First-principles data

[a collision-limit estimate on ωB97M-V//PBE0-D3(BJ)] the gas-phase reaction SnH2(NMe2)2 → SnH(NMe2)2 + H (remark: not checked against measurements): log10(k∞,max/s⁻¹) at 200 °C = -15.6, log10(k∞,max/s⁻¹) at 300 °C = -9.8, log10(k∞,max/s⁻¹) at 400 °C = -5.8